DFT results

Compound; Space group; Method; Result
CrN; Cmcm, no. 63; r2SCAN meta-GGA; "elastic constant (C11) 451 GPa; elastic constant (C12) 128 GPa; elastic constant (C13) 148 GPa; elastic constant (C22) 467 GPa; elastic constant (C23) 149 GPa; elastic constant (C33) 653 GPa"
Mo3S4; P-1, no. 2; r2SCAN meta-GGA; "elastic constant (C44) 93.8 GPa; elastic constant (C55) 84.6 GPa; elastic constant (C66) 80.0 GPa; elastic constant (C14) 20.8 GPa; elastic constant (C15) -6.1 GPa; elastic constant (C16) -1.8 GPa"
montroydite (HgO); Pnma; r2SCAN+rVV10; "elastic constant (C44) 9.9 GPa; elastic constant (C55) 12.2 GPa; elastic constant (C66) 12.4 GPa"
Ca4Sr8Ba; I4/m, no. 87; r2SCAN meta-GGA; "elastic constant (C11) 27.3 GPa; elastic constant (C12) 1.3 GPa; elastic constant (C13) 12.2 GPa; elastic constant (C33) 15.1 GPa; elastic constant (C44) 13.2 GPa; elastic constant (C66) 5.0 GPa"
AlFe2Zr2; Cmmm, no. 65; r2SCAN meta-GGA; "elastic constant (C11) 157 GPa; elastic constant (C12) 95.8 GPa; elastic constant (C13) 108 GPa; elastic constant (C22) 197 GPa; elastic constant (C23) 80.3 GPa; elastic constant (C33) 147 GPa"
Bi2GaMg4; P1, no. 1; r2SCAN meta-GGA; "elastic constant (C11) 67.9 GPa; elastic constant (C12) 26.3 GPa; elastic constant (C13) 30.2 GPa; elastic constant (C22) 61.4 GPa; elastic constant (C23) 25.6 GPa; elastic constant (C33) 38.2 GPa"
NpEu2SrO6; C2/m, no. 12; r2SCAN meta-GGA; elastic constant (C46) 10.9 GPa
Y3AsSe2; Immm, no. 71; r2SCAN meta-GGA; "elastic constant (C11) 142 GPa; elastic constant (C12) 25.1 GPa; elastic constant (C13) 74.8 GPa; elastic constant (C22) 205 GPa; elastic constant (C23) 26.7 GPa; elastic constant (C33) 134 GPa"
RhLaF7; P2_1/c, no. 14; r2SCAN meta-GGA; elastic constant (C46) -19.8 GPa
Ta3Al5; Cmmm; r2SCAN meta-GGA; "elastic constant (C44) 127 GPa; elastic constant (C55) 141 GPa; elastic constant (C66) 72.6 GPa"
C16H20MnN6O8; P-1; r2SCAN+rVV10; "elastic constant (C24) -2.6 GPa; elastic constant (C25) 1.5 GPa; elastic constant (C26) -8.5 GPa; elastic constant (C34) 0.2 GPa; elastic constant (C35) -12.0 GPa; elastic constant (C36) -3.2 GPa"
Al2O3; P-31c, no. 163; r2SCAN meta-GGA; "elastic constant (C11) 488 GPa; elastic constant (C12) 133 GPa; elastic constant (C13) 71.3 GPa; elastic constant (C33) 381 GPa; elastic constant (C44) 97.7 GPa; elastic constant (C15) -5.1 GPa"
Ga2V2O7; C2/c; r2SCAN+U; elastic constant (C46) 4.6 GPa
MnO4; P2/m, no. 10; r2SCAN meta-GGA; elastic constant (C46) 3.6 GPa
SrV2O9P2; Pnma, no. 62; r2SCAN+U; "elastic constant (C44) 33.6 GPa; elastic constant (C55) 22.7 GPa; elastic constant (C66) 58.2 GPa"
Pb3ZrTi2O9; Cm; r2SCAN meta-GGA; "elastic constant (C44) 69.3 GPa; elastic constant (C55) 25.5 GPa; elastic constant (C66) 44.9 GPa; elastic constant (C15) 32.1 GPa; elastic constant (C25) -11.8 GPa; elastic constant (C35) 34.1 GPa"
AlAgS2; R-3m, no. 166; r2SCAN meta-GGA; "elastic constant (C11) 122 GPa; elastic constant (C12) 35.8 GPa; elastic constant (C13) 37.5 GPa; elastic constant (C33) 280 GPa; elastic constant (C44) 3.9 GPa; elastic constant (C14) 5.5 GPa"
CaMnSi; P4/nmm; r2SCAN meta-GGA; "elastic constant (C11) 132 GPa; elastic constant (C12) 9.4 GPa; elastic constant (C13) 37.9 GPa; elastic constant (C33) 91.3 GPa; elastic constant (C44) 47.6 GPa; elastic constant (C66) 49.6 GPa"
La2CaF8; C2/m, no. 12; r2SCAN meta-GGA; elastic constant (C46) 4.4 GPa
GaPd12La4; Im-3m, no. 229; r2SCAN meta-GGA; "elastic constant (C11) 165 GPa; elastic constant (C12) 99.5 GPa; elastic constant (C44) 21.6 GPa"
AuPd5Ti6; Immm, no. 71; r2SCAN meta-GGA; "elastic constant (C44) 83.8 GPa; elastic constant (C55) 104 GPa; elastic constant (C66) 84.1 GPa"
MgSiO3; Pbca; r2SCAN meta-GGA; "elastic constant (C44) 82.0 GPa; elastic constant (C55) 86.7 GPa; elastic constant (C66) 79.3 GPa"
HfCaSi2O7; C2, no. 5; r2SCAN meta-GGA; "elastic constant (C44) 80.2 GPa; elastic constant (C55) 100 GPa; elastic constant (C66) 59.8 GPa; elastic constant (C15) -17.7 GPa; elastic constant (C25) 43.3 GPa; elastic constant (C35) 23.6 GPa"
Al3Zn3Sc2; Pmmm, no. 47; r2SCAN meta-GGA; "elastic constant (C44) 77.7 GPa; elastic constant (C55) 80.9 GPa; elastic constant (C66) 76.5 GPa"